Simulation summary

PBE0-D3(BJ)/SMD//B3LYP-D4 run on solution-phase reaction H₃PO₄ + Si(OH)₃(OP(O)(OH)₂) = P(O)(OH)₂(OP(O)(OH)₂) + Si(OH)₄ (forward direction, solvent: water), undissociated molecules at 1 mol/L in pure water, no explicit solvent (remark: checked against only a few measurements) finished: free-energy change ΔG from reactants to products at 25 °C = 19.0 kJ mol⁻¹
r2SCAN + Boltzmann transport with a constant relaxation time run on Lu₂Mo₂C₃ in C2/m, r2SCAN structure, axes b < c < a (remark: this method missed its lab check on Hall coefficients for a constant mean free path; the mean Hall coefficient's sign depends on the scattering that is assumed; so anisotropic that a polycrystal's value can lie far from the mean) finished: orientationally averaged weak-field ordinary Hall coefficient at 295 K = -4.98 ×10⁻¹⁰ m³/C
r2SCAN+rVV10//rev-vdW-DF2 run on reaction Ru(cymene)(tmm)* + O* → Ru(cymene)* + CH2C(CH2)CH2O* on Ru(0001) precovered with 7.5 O per nm², 1.59 nm² cell, cymene: p-cymene, tmm: trimethylenemethane (remark: the same calculation in rev-vdW-DF2 missed its lab check on clean surfaces' barriers; the clean surface's value is doubtful; only an estimate, as no saddle converged; the clean surface's cell may differ in width) finished: transition-state destabilization relative to the clean surface, both energies referenced to the gas (positive = less stable) = 0.65 eV
ωB97M-V//ωB97X-D3(BJ) run on gaseous Mo(PMe3)2⁺, cation of: bis(trimethylphosphine)molybdenum finished: ground-state multiplicity = 6
ωB97X-D3(BJ) run on gaseous Ru(PhEt)(C4H6)⁺, doublet, cation of: (butadiene)(ethylbenzene)ruthenium finished: zero-point energy correction = 6.809 eV
DFT-HSE06 run on monoclinic hafnium oxide in P2₁/c, substitutional Sn on the Hf site, charge -2 finished: Sn–O distance (4th nearest O atom) = 2.42 Å, Sn–O stretching force constant for the 4th nearest O atom = 0.8 eV/Å², Sn–O distance (5th nearest O atom) = 2.51 Å, Sn–O stretching force constant for the 5th nearest O atom = 0.2 eV/Å², Sn–O distance (6th nearest O atom) = 2.55 Å, Sn–O stretching force constant for the 6th nearest O atom = 0.5 eV/Å²
rev-vdW-DF2 run on Rh2O3 in Pbcn (remark: not checked against measurements) finished: formation energy per atom = -0.82 eV per atom [measured: Rh2O3 (phase not stated): formation enthalpy = -382.39 kJ/mol (298 K)]
r2SCAN molecular dynamics run on surface formed when 5.1 H atoms per nm² are added to clean Si(100) with p(2×2) dimer buckling, recoil ejection of SiH from the surface, kick along the outward normal to the group SiH as a whole, which has 3 Si-Si bonds to the surface and whose Si lies 1.39 Å below the highest atom, 1.18 nm² cell at 0 K (remark: not checked against measurements) finished: outward translational energy of desorbed SiH (estimated, 9.696 eV recoil) = 0.47 eV, outward translational energy of desorbed SiH (estimated, 10.06 eV recoil) = 1.28 eV
B2GP-PLYP-D3(BJ)//ωB97X-D3(BJ) run on dissociative electron ionisation of isolated CrO(OH) (products: CrO, OH⁺, 2 e⁻) (remark: not checked against measurements; spin-contaminated) finished: thermochemical reaction threshold ΔE(0 K) = 17.94 eV
PBEsol with spin-orbit coupling run on monolayer of SnSe isostructural with SnS, at +4% biaxial strain, relaxed from a polar start (remark: not checked against measurements) finished: valence band maximum relative to the vacuum above (at 0.80 of the way from Γ to X) = -4.715 eV, conduction band minimum relative to the vacuum above (at 0.80 of the way from Γ to X) = -3.729 eV
DFT-r2SCAN run on amorphous In-Ga-Zn oxide (In:Ga:Zn = 1:3:6), Zn atom (bonded to 4 O; 2.63 Å from the defect) at interstitial H (charge -1; as a hydroxyl; nearest metals Zn at 2.5 Å, Ga at 2.5 Å, In at 2.6 Å, Zn at 2.6 Å and Zn at 2.9 Å) (remark: not checked against measurements; a learned potential made the glass; metals trap two of the electrons, and in HSE06 such forms are almost never as stable as charge +1; includes a lasting rearrangement of the glass; without the cell's charged background, about 0.2 eV higher per unit of positive charge; with the core hole its sign may differ) finished: initial-state Zn 1s core-level binding energy shift relative to the Zn average in the defect-free film = -0.37 eV, Zn 1s binding energy shift in the initial-state approximation, relative to the same atom without the defect = -0.21 eV
PBEsol ΔSCF on r2SCAN+rVV10 geometries run on silanol-terminated SiO₂ (α-cristobalite, (101) face) with 4.9 single ≡Si–OH sites per nm², Hf atom (in C3H9HfO3; bonded to 3 O, and to 2 O of the surface) of the adsorbed product of the step O-H* + Hf(OMe)4 → O-Hf(OMe)3* + MeOH, coverage 0.61 per nm² (remark: not checked against measurements; the product may have lower forms; less sure for a transition metal in a compound) finished: core-level Hf 4f7/2 binding-energy shift (relative to Hf bonded to 4 O in gaseous Hf(OMe)4) = 0.69 eV
ωB97M-V//PBE0-D3(BJ) run on the gas-phase reaction Hf(OH)(OMe)3 → Hf(OMe)3 + OH (remark: not checked against measurements) finished: bond dissociation enthalpy, ΔH_298 = 537.9 kJ mol⁻¹, Δ_rG (298 K, 1 bar) = 491 kJ mol⁻¹, Δ_rG (500 K, 1 bar) = 457 kJ mol⁻¹, Δ_rG (700 K, 1 bar) = 423 kJ mol⁻¹
RPBE//rev-vdW-DF2 run on Si(CH₃)₃(OC(CH₃)(CHC(CH₃)(O)))* → Si(CH₃)₂(OC(CH₃)(CHC(CH₃)(O)))* + CH₃* on the Mo(110) surface (remark: it probably has a faster way to split; only an estimate, as no saddle converged) finished: E_a from the adsorbed reactant = 0.43 eV, TS energy vs. gas-phase reactant = -0.29 eV
PBEsol on HSE06 geometries run on HfZrO₄ (HZO) in Pc, substitutional Sb on the Hf site, polar orthorhombic phase, Hf and Zr in alternate (001) planes, charge -2, spin 1/2, about C1 symmetry, nucleus: Zr with 7 O at 2.08 to 2.29 Å, 3.33 Å from the atom with the most spin (remark: this charge is never the stable one; a lower, rearranged state exists) finished: net spin within the atom's Voronoi cell = 0.227 electrons
ωB97M-V/SMD//B3LYP-D4 with no outer waters run on solution equilibrium [MoO₄]^2- + C₄H₆O₆ <=> [MoO₂(C₄H₃O₆)(OH)(H₂O)]^2- with water as the solvent, ligand, in any protonation state: L-tartrate (remark: not checked against measurements, and ωB97M-V/SMD's mean absolute error on binding constants is 8.1 log units) finished: log K at 25 °C = 10.2, ΔG° of reaction at 25 °C = -58.5 kJ mol⁻¹